Calculated properties

Zr6BSb2 (P-62m); DFT-PBEsol; volume 20.0 Å³/atom
FePt8 (No. 139); MACE-MPA-0 (machine-learned potential); c44 96.77 GPa; polycrystalline Poisson's ratio ν (Hill average) 0.368; aggregate compressional wave velocity VP 4.245 km/s; transverse elastic wave velocity in the polycrystal 1.941 km/s; ΘD (elastic) 262.2 K
IrRh (Pmmn), (110) surface, 6.6 Å film; DFT-HSE06; computed VBM–CBM gap 0.00 eV
(001)-oriented Ta2W surface (No. 139), 9.8 Å thick layer; WC; D(E) averaged from about 0.2 eV below to about 0.2 eV above EF 0.831 states/eV per atom
B2Ga2InSb5 (No. 8), neutral point defect Sb_B (site 2 of 2), 30-atom supercell, elemental reference states; DFT-HSE06 (remark: doubtful: it includes the strain energy of another functional's geometry); E_form -0.03 eV
Y4SiSe3 (I4/mmm), (100) surface, 5.7 Å film; DFT-PBEsol; surface energy σ 0.69 J/m2
americium(III) chloride (AmCl3) (No. 176); r2SCAN+SOC; highest spin magnetic moment among all atomic sites 5.862 μ_B; maximum on-site orbital magnetic moment (absolute value) 1.350 μ_B
Sc4C3 (I-43d), Sb substituting for Sc, 1 in 16; DFT-HSE06; computed largest energy gap near the Fermi level 1.336 eV; computed energy gap between occupied and unoccupied states 1.336 eV
AlPS3Se (No. 1); DFT-HSE06; computed largest energy gap near the Fermi level 3.122 eV; computed energy gap between occupied and unoccupied states 3.122 eV
orthorhombic perovskite scandium chromite; DFT (LDA) (remark: not the ground state); computed largest energy gap near the Fermi level 1.121 eV; computed energy gap between occupied and unoccupied states 1.121 eV
Hf6C (P-31m), neutral C vacancy, 28-atom cell, C-rich; DFT-r2SCAN; E_form 2.07 eV
(001)-oriented Li2S3Te surface (No. 14), 3.8 Å thick layer; rMS-RPBEl; electron affinity 3.64 eV